Simulation summary

amorphous InGaZnO4 of low density (5.24 g/cm³), Ga atom (with a share of the trapped electrons; neighbours O at 1.85, 1.86 and 1.97 Å; nearest metal Ga at 2.67 Å; 1.67 Å from the defect) at an O vacancy (charge 0; the missing O was bonded to 2 Ga and 1 Zn; nearest metals Ga at 1.6 Å, Ga at 1.7 Å, Zn at 2.6 Å, Ga at 3.3 Å and Zn at 3.5 Å) by DFT (r2SCAN) (remark: such values missed their lab check; a learned potential made the glass) → ⁷¹Ga quadrupolar coupling constant C_Q 9.5 MHz, asymmetry parameter of the nuclear quadrupole interaction 0.27